Simulation summary

At the PBEsol level, a (100) slab of AuCuSn₈ (space group C222, no. 21) (12.9 Å thick layer) shows a work function φ of 4.25 eV. At the PBEsol level, a (11-20) slab of MnCo (space group P-6m2, no. 187) (4.9 Å thick layer) (remark: doubtful) shows a work function φ of 4.28 eV.